Simulation summary

Calculations on a surface Al atom (bonded to 3 N, and to I of the adsorbate; 0.1 Å below the adsorbate-free surface's top heavy atom) beside reacted SiH2I2 (split into H2ISi (on Al and N) and I (on Al)) on clean (10-10) surface of AlN (coverage 1.08 per nm²) with HSE06 ΔSCF on r2SCAN+rVV10 geometries (remark: its lab check passed, but had no case like this; its calibration, in a metal, may not carry over; other products may be lower) yield a core-level Al 2p3/2 binding energy (from the vacuum level of the adsorbate-free surface, calibrated to one measured line) of 77.71 eV.